DFT results

1. rhombohedral Fr4ZnP2 [R-3m], neutral zinc monovacancy, 28-atom cell: DD-RSH-CAM (remark: doubtful) calculated maximum gap around the Fermi energy 1.366 eV, calculated highest occupied to lowest unoccupied eigenvalue gap 1.366 eV
2. MgLaY, (100) film, about 8 Å thick: MS1 calculated electronic band gap 0.00 eV
3. Cs3Ag3AsP [R3m]: DFT-PBEsol volume 31.1 A^3/atom
4. tetragonal Sc3Pt2In(110) surface [P4/mmm], 9.3 Å film: DFT-r2SCAN surface energy σ 1.14 J/m²
5. monoclinic Na3LiMn2Br4Cl4 [Pm]: PBEsol+DMFT highest long-lived on-site d-electron moment in the paramagnetic (PM) phase 4.879 Bohr magnetons, largest instantaneous d-shell magnetic moment 4.890 Bohr magnetons
6. Zn3SSe2 [Cc], I substituting for S, 1 in 6: DFT-HSE06 (remark: doubtful: it includes the strain energy of another functional's geometry) substitution energy 2.76 eV
7. rhombohedral Ti2SbTe2 [R-3m], neutral antimony self-interstitial, 35-atom cell: r2SCAN+D3(BJ) largest atomic shift in the host crystal 0.205 Å
8. ScTiIr [Pnma]: MACE-MPA-0 (machine-learned potential) formation energy -0.77 eV per atom
9. orthorhombic AgNCO [Cmcm], neutral nitrogen monovacancy, 32-atom cell, from the pure elements: rVV10 (remark: doubtful: the cell isn't fully relaxed) formation energy E_f -0.93 eV
10. Al7P2As3Sb2 [R3m], neutral Al-on-As antisite (site 1 of 3), 56-atom cell: DFT-HSE06 calculated highest occupied to lowest unoccupied eigenvalue gap 0.000 eV
11. rhombohedral La2Rh3Ge [R-3m], neutral rhodium antisite on the germanium site, 24-atom cell: DFT-r2SCAN average outward displacement of the defect's nearest neighbors 0.070 Å, largest atomic shift in the host crystal 0.122 Å
12. cubic NbMo3(110) surface [Fm-3m], 4.5 Å film: DFT-HSE06 near-Fermi-level density of states (DOS, window half-width ≈ 0.2 eV) 0.744 states/eV per atom
13. rhombohedral InAl5As6 [R3], neutral arsenic monovacancy (site 3 of 4), 24-atom cell: DFT-r2SCAN calculated highest occupied to lowest unoccupied eigenvalue gap 0.000 eV
14. triclinic Si4SeS3 [P1]: PET-OMAD-S (machine-learned potential) (remark: doubtful: it includes the strain energy of another functional's geometry) E_mix (ref. SiSe and SiS, both Cmc21) 3.032 meV/atom
15. trigonal GaAl5As3Sb3 [P3m1], selenium-for-arsenic substitution (next to 3 Al and 1 Ga), 1 in 12: MACE-MPA-0 (machine-learned potential) substitution energy -0.06 eV
16. triclinic BaBS3 [P1], neutral sulfur monovacancy (site 1 of 6), 30-atom cell: DFT-HSE06 calculated maximum gap around the Fermi energy 2.477 eV, calculated highest occupied to lowest unoccupied eigenvalue gap 2.477 eV
17. orthorhombic Sr3Pd [Cmcm], calcium-for-strontium substitution (14-fold site), 1 in 18: SCAN+rVV10 near-Fermi-level density of states (DOS, window half-width ≈ 0.4 eV) 0.683 states/eV per atom
18. Ga3TeSeS, aluminum-for-gallium substitution (next to 1 Ga, 1 S and 2 Te) in a sheet, 16.7% Al: HISS calculated maximum gap around the Fermi energy 2.690 eV, calculated highest occupied to lowest unoccupied eigenvalue gap 2.690 eV
19. 4H-ZnS, calcium-for-zinc substitution (site 2 of 2), 1 in 16: DFT-r2SCAN unit-cell parameter a 3.840 Å, unit cell dimension c 12.64 Å, mean distance between the dopant and its 4 nearest neighbours 2.601 Å, volumetric strain based on volume per atom 3.074 %
20. monoclinic CsTeSe3(001) surface [P2_1/c], 6.5 Å film: v2-sregTM electron affinity 3.31 eV
21. monoclinic Cd2I3Br [Pm]: rVV10 (remark: doubtful: it relaxed to a cell whose proportions differ from the given one's by over 8%) directionally averaged hole effective mass (harmonic mean) 0.780 mₑ, modulus of rigidity (Hill average) 8.87 GPa, E_VRH 23.23 GPa, maximum phonon frequency at Γ (simulation cell) 148.7 cm⁻¹, E_mix (ref. CdBr2 and CdI2, both R-3m) 7.267 meV/atom, Voigt-Reuss-Hill Poisson ratio ν_VRH 0.309
22. tetragonal RuIr2NiAl4 [P4mm], copper-for-iridium substitution (14-fold site), 1 in 8: r2SCAN+SOC substitution energy 1.76 eV
23. hexagonal NbAu2 [P6/mmm], tungsten-for-niobium substitution, 1 in 9: DFT-PBEsol near-Fermi-level density of states (DOS, window half-width ≈ 0.4 eV) 0.432 states/eV per atom
24. MnV2S6 [C2/m], sheet, 1 layer: optPBE-vdW (remark: doubtful) near-Fermi-level density of states (DOS, window half-width ≈ 0.2 eV) 0.386 states/eV per atom, near-E_F spin polarization -48.84 %, highest spin moment of any atom 1.982 Bohr magnetons
25. triclinic Rb2Sb2SSe3 [P1]: DFT-HSE06 calculated maximum gap around the Fermi energy 2.222 eV, calculated highest occupied to lowest unoccupied eigenvalue gap 2.222 eV
26. orthorhombic LaIrAl [Pnma], neutral iridium monovacancy, 24-atom cell, from the pure elements: rMS-RPBEl (remark: doubtful: it includes the strain energy of another functional's geometry) formation energy E_f 1.95 eV
27. Fe15Si [Pm-3m]: DFT-r2SCAN unit-cell parameter a 5.708 Å
28. CrVP2O8F2 [P-1], neutral O vacancy (site 1 of 4), 28-atom cell: DFT-PBEsol calculated maximum gap around the Fermi energy 1.420 eV, calculated highest occupied to lowest unoccupied eigenvalue gap 0.028 eV
29. tetragonal NaBH4(001) surface [P4_2/nmc], 11.6 Å film: sX-LDA IP 7.66 eV
30. stannite Cu2HgSiTe4: DFT-HSE06 calculated maximum gap around the Fermi energy 0.826 eV, calculated highest occupied to lowest unoccupied eigenvalue gap 0.826 eV
31. triclinic Ti4Nb2Mo(001) surface [P-1], 6.0 Å film: DFT-HSE06 E_vac − E_F 3.83 eV
32. triclinic Fe3In2Si3 [P-1]: DFT-r2SCAN (remark: doubtful: the gap is so narrow that the bands may be inverted) directionally averaged hole effective mass (harmonic mean) 0.604 mₑ